compound  space group  method  remark  highest optical phonon frequency at Γ [1/cm]
B2TaNbO8  I-4m2  LDA  without LO-TO splitting  1008